Computed values

[r²SCAN+rVV10] Si(OEt)4 adsorbed on bare Mo(110), undissociated, 0.89 molecules/nm² (remark: this method missed its lab check; partly dissociated, with a bond stretched by over 18%): adsorption energy (negative if bound) = -2.35 eV
[PBEsol ΔSCF on r²SCAN+rVV10 geometries] (111)-oriented CoSi₂ with a bare surface ending in the atomic planes Si, Co, Si, Br atom (bonded to Si and Co of the surface; one of 2 alike) of reacted Br2 (split into 2 × Br (on Co and Si)), surface coverage 0.91 nm⁻² (remark: not checked against measurements; other products may be lower): core-level Br 3d5/2 binding-energy shift (relative to Br bonded to Br in gaseous Br2, after adding the adsorbate-free surface's work function) = -3.24 eV
[transition-state theory on rev-vdW-DF2//r²SCAN+rVV10] bare Ru(0001), 1,2-ethanedithiol adsorbed, 1.01 nm² cell, gas at 10 Pa (remark: this method missed its lab check on desorption): log10 of the equilibrium fractional coverage by the intact molecule, ignoring reactions (250 °C) = 0.0
[HSE06 ΔSCF] SiO2 on Si(001) (model 3), O atom (bonded to 2 Si at 1.61 to 1.66 Å with an angle of 133°; 5.2 Å from the defect's centre; 1.6 Å into the amorphous SiO2 from the interface) at a regular Si-Si bond with added F (charge -1; 0.4 Å into the Si from the interface) in a stack (remark: atoms' shifts narrowly missed their lab check; one small model of the interface; the passivant doesn't stay bonded at the defect; the named bond stays whole, and another breaks): core-level O 1s binding-energy shift (relative to the same atom without the defect) = -0.66 eV
[RPBE//rev-vdW-DF2] SiCl₃OCH(CH₃)₂(ads) → SiCl₂OCH(CH₃)₂(ads) + Cl(ads) on Si-terminated C54-phase TiSi₂(111): energy of the transition state relative to the gas-phase reactant = 1.26 eV
[r²SCAN+rVV10] SiMe2(NMe2)2 adsorbed on bare monoclinic ZrO2(-111), undissociated, 0.75 molecules/nm²: net Bader charge on the adsorbate = 0.09 e, vacuum level shift on adsorption = -1.09 eV
[r²SCAN with HSE06 band edges] ZnInGaO₄ (space group R3m), indium-site cadmium (Cd_In) (remark: a further charge may be stable; this method missed its lab check): highest stable charge = 0.00 e, lowest stable charge = -1 e
[PBEsol ΔSCF on r²SCAN+rVV10 geometries] Si(100)-(2×1), with one H on each dimer atom, Hf atom (in C9H24HfN3; bonded to 3 N, and to Si of the surface) of the adsorbed product of the step Si-H* + Hf(NEtMe)4 → Si-Hf(NEtMe)3* + HNEtMe, coverage 0.85 per nm² (remark: not checked against measurements; the product may have lower forms; less sure for a transition metal in a compound): core-level Hf 4f7/2 binding-energy shift (relative to Hf bonded to 4 N in gaseous Hf(NEtMe)4) = -0.08 eV
[r²SCAN on r²SCAN+rVV10 geometries] amorphous Si3N4 with 4.3 NH2 and 4.3 NH per nm², intact adsorbed TaCl5, coverage 0.86 per nm² (remark: one small patch, and a learned potential made the glass; the surface is metastable, as it has a lower form; a bond of the surface opens): shift of the vacuum level by the adsorbate (relative to the adsorbate-free surface) = 1.87 eV
[transition-state theory on optB88-vdW//r²SCAN+rVV10] bare Cu(111) slab, reaction RuO4 → RuO3* + O* at a full inhibitor layer of 2,2,6,6-tetramethyl-3,5-heptanedione (enol) (bound by Hthd → C11H19O2* + ½ H2; 1.3 per nm²), less one molecule per cell,, 1.48 nm² supercell, gas pressure 10 Pa (remark: not checked against measurements; the inhibitors move aside, over an unknown barrier; with estimated vibrations): Arrhenius activation energy of the reaction from the adsorbed state (250 °C) = 0.94 eV, log10 of the rate constant of the reaction from the adsorbed state in s⁻¹ (250 °C) = 4.1, log10 of the reverse rate constant in s⁻¹ (250 °C) = 9.9, log10 of the forward rate per site in s⁻¹, ignoring the reverse reaction (250 °C) = 3.9
[ωB97M-V//ωB97X-D3(BJ)] gas-phase dissociative attachment (e + SiH₃SiH → SiH₃⁻ + SiH) (remark: not checked against measurements): thermochemical threshold energy at 0 K = 1.23 eV
[r²SCAN on r²SCAN+rVV10 geometries] freestanding Hf₀.₅Zr₀.₅O₂ membrane with (100) faces and 6 cation layers, derived from the polar oIII polymorph (Pca2_1), polar axis c, Hf and Zr in alternate planes, 1×2 cell, bare, doped with 1 Ti for Hf per 51 Å² cell, dopants in the middle layers (remark: not checked against measurements; the doped film is only metastable): solution energy (taking up rutile TiO2 and giving off monoclinic HfO2) = -0.025 eV per Ti
[HSE06] ZrO₂ (polar orthorhombic Pca2₁) doped with Yb on 18.8% of the cation sublattice and charge-balanced by vacancies on 4.69% of O sites, zero stress, single Zr₂₆Yb₆O₆₁ SQS, single domain, axis 1 ∥ long axis, axis 3 ∥ P (fluorite reference) (remark: not checked against measurements; the polar phase is strongly distorted): piezoelectric constant e31 = 0.32 C/m², piezoelectric constant e32 = -0.73 C/m², piezoelectric constant e15 = 0.15 C/m², piezoelectric constant e24 = 0.49 C/m²
[PBEsol ΔSCF on r²SCAN+rVV10 geometries] silanol-terminated SiO₂ (α-cristobalite, (101) face) with 4.9 single ≡Si–OH sites per nm², O atom (in Cl3H2HfO3Ti; bonded to H and Hf; accepting an H bond from O) of the adsorbed product of the step Hf-O-H* + TiCl4 → Hf-O-TiCl3* + HCl (earlier: HfCl4 binds at O-H and loses Cl as HCl, then H2O replaces the grafted group's Cl with OH, releasing HCl (three times)), surface coverage 0.61 nm⁻² (remark: its lab check passed, but had no case like this; the product may have lower forms): core-level O 1s binding energy (from the vacuum level of the adsorbate-free surface, calibrated to one measured line) = 538.18 eV, core-level O 1s binding-energy shift (relative to the substrate's own line) = 0.24 eV
[HSE06//r²SCAN+rVV10] originally adsorbate-free amorphous Al₂O₃ following an uptake of 0.9 HF per nm², 1.11 nm² slab cell (remark: a rebuilt layer, which a real surface needn't reach; one patch of a glass that a learned potential made): shift of the vacuum level from the unmodified surface (against the potential deep in the slab) = 0.25 eV
[CCSD(T)//ωB97X-D3(BJ)] gas-phase dissociative ionization e⁻ + SiMe(OMe) → Si(OMe)⁺ + CH3 + 2 e⁻ (remark: not checked against measurements): thermochemical threshold energy at 0 K = 9.35 eV
[PBEsol + Landauer transport] Si substituting for Ni at the (011) twin boundary in MnP-type NiSi, 3.01 solute atoms per nm² (remark: the same calculation in r2SCAN missed its lab check on pure metals' clean boundaries; may not be converged): specific resistance added to the clean boundary's = 0.23 fΩ m², specific resistance = 2.01 fΩ m², mean electron reflection probability = 53.4 %, Landauer conductance per area = 0.2658 ×10¹⁵ S/m²
[B2GP-PLYP-D3(BJ)//ωB97X-D3(BJ)] the gas-phase dissociative electron attachment e⁻ + HOBr → OH + Br⁻ (remark: not checked against measurements): thermochemical threshold energy at 0 K = -1.26 eV
[HSE06 on r²SCAN geometries] amorphous oxide with a metal composition of In:Ga:Zn = 3:1:2, In atom (neighbours O at 2.02, 2.09, 2.14 and 2.21 Å; H at 1.81 Å; nearest metal Zn at 3.01 Å; 1.81 Å from the defect) at an O vacancy holding two H (charge +2; as one H on metal and a hydroxyl; the missing O was bonded to 4 In; nearest metals In at 2.0 Å, In at 2.2 Å, In at 2.3 Å, In at 2.5 Å and Ga at 3.5 Å) (remark: such values missed their lab check, which had only other elements; a learned potential made the glass; includes a lasting rearrangement of the glass; the sign means little, as η is near 1): quadrupole coupling C_Q of ¹¹⁵In = 195 MHz, field-gradient asymmetry η = 0.99
[r2SCAN] CuAu-I ordered InGaAs₂ (space group P4̄m2), gallium-site yttrium (Y_Ga), ordered model with indium and gallium on alternate (001) planes (actual alloy mostly disordered), defect charge 0 (remark: such values missed their lab check; one k-point can split like atoms by about 0.3 eV): initial-state As 3d binding-energy shift from the perfect crystal (mean over 4 atoms 2.7 Å from the defect's centre) = -0.45 eV
[HSE06 + transition-state theory with a kT/h prefactor] an O vacancy near the interface of HfO2/SiO2 on Si(110), 1.9 Å into the amorphous SiO2 from interface 1, the upper (110) face of Si against SiO2, total charge 0, reaction: Si-Si + H2 → Si-H + H-Si (remark: one path at one site in one model; not checked against measurements): log10 of the zero-point-corrected forward rate per second (at 125 °C) = -9.1, log10 of the zero-point-corrected forward rate per second (at 400 °C) = 0.1, log10 of the zero-point-corrected reverse rate per second (at 125 °C) = -14.5, log10 of the zero-point-corrected reverse rate per second (at 400 °C) = -3.1
[PBEsol (partly with r²SCAN force constants) + T-matrix and Boltzmann transport] diamond (C), iron interstitial (Feᵢ), charge-neutral, N↑ − N↓ = 2 (remark: the same calculation in r2SCAN missed its lab check; leaves out scattering by the defect's spin or reorientation; rough, as it's largely extrapolated to long waves; from a small supercell, whose images affect the defect strongly): lattice thermal conductivity at 300 K (1e21 defects/cm³) = 126 W/(m K)
[r2SCAN] non-crystalline Ga₂O₃, O atom (bonded to 3 Ga; 3.44 Å from the defect) at an O vacancy holding one H (charge +1; as H on metal; the missing O was bonded to 3 Ga; nearest metals Ga at 1.7 Å, Ga at 1.8 Å, Ga at 2.4 Å, Ga at 3.0 Å and Ga at 3.1 Å) (remark: not checked against measurements; a learned potential made the glass; includes a lasting rearrangement of the glass; without the cell's charged background, about 0.2 eV higher per unit of positive charge; with the core hole its sign may differ): initial-state O 1s binding-energy shift (relative to its element's mean in the defect-free film) = 0.04 eV, initial-state O 1s binding-energy shift (relative to the same atom without the defect) = -0.03 eV
[PBE0-D3(BJ) on r²SCAN+rVV10 geometries] non-crystalline SiCN hydrogenated to 39 at.% H (cell formula Si₃₆N₂₂C₂₈H₅₄), reaction Si-H + NH3 → Si-NH2 + H2 of one molecule with one Si-H bond, at one 1.49 Å bond picked for a low product, with the attacked Si bonded to 1 H, 2 N and 1 C, and the leaving H to 1 Si (remark: barely checked against measurements; the glass is a bond-switching model; other bonds change too; probably about 0.2 eV too low, to judge by coupled cluster on molecules): transition-state energy (relative to the free gas and the empty glass) = 1.14 eV, activation barrier (from the molecule's lowest state beside the bond) = 1.44 eV